Computed values

a-In–Ga–Zn–O with cation ratio In:Ga:Zn = 1:3:6, Ga atom (bonded to 4 O; 2.89 Å from the defect) at interstitial H (charge +1; as a hydroxyl; nearest metals Ga at 2.2 Å, Zn at 2.3 Å, Zn at 2.3 Å, Zn at 2.7 Å and Zn at 2.8 Å) by r2SCAN (remark: not checked against measurements; a learned potential made the glass; includes a lasting rearrangement of the glass; without the cell's charged background, about 0.2 eV higher per unit of positive charge; with the core hole its sign may differ) → initial-state Ga 1s core-level shift (CLS) from the mean Ga binding energy in the defect-free film 0.21 eV, initial-state Ga 1s core-level binding energy shift relative to the same atom in the defect-free structure 0.13 eV